Calculated properties

r2SCAN gives CaMo₃P [P6̄m2] a formation energy of -0.4 eV/atom.

r2SCAN+rVV10 predicts that NiSn₂Te₃ [Pc] has a density of 6.94 g/cm³, an energy above competing phases of 59 meV/atom, a cohesive energy of 3.44 eV/atom and a states at Fermi level of 0.35 per eV per atom.

r2SCAN+rVV10 predicts that the (001) surface of SrCaScO₃Cl [P4/nmm] has an ionization potential of 6.9 eV.

r2SCAN predicts that Na₂NiH₆ [Fm3̄m] has a formation energy of -0.2 eV/atom.